Calculations on Hg2SiTe4 [I-4] with a fit to the RPA's screening (on r2SCAN's bands) yield a range-separation parameter of the model dielectric function of 1.16 Å⁻¹.

With a fit to the RPA's screening (on r2SCAN's bands), we obtain for BiAsO4 [I41/amd] a range-separation parameter of the model dielectric function of 1.31 Å⁻¹.

Calculations on LiHCl2 [Pmn21] with a fit to the RPA's screening (on r2SCAN's bands) yield a range-separation parameter of the model dielectric function of 1.28 Å⁻¹.

Calculations on Li2MgH4 [Pbam] with a fit to the RPA's screening (on r2SCAN's bands) yield a range-separation parameter of the model dielectric function of 1.16 Å⁻¹.

Calculations on ordered NaBr0.4Cl0.6 [R-3m] with a fit to the RPA's screening (on r2SCAN's bands) yield a range-separation parameter of the model dielectric function of 1.21 Å⁻¹.

Calculations on SrGa2I4 [Cmmm] with a fit to the RPA's screening (on r2SCAN's bands) yield a range-separation parameter of the model dielectric function of 1.10 Å⁻¹.

Calculations on Bi2O2S [Pnnm] with a fit to the RPA's screening (on r2SCAN's bands) yield a range-separation parameter of the model dielectric function of 1.29 Å⁻¹.

Calculations on TlAsO3 [R-3] with a fit to the RPA's screening (on r2SCAN's bands) yield a range-separation parameter of the model dielectric function of 1.22 Å⁻¹.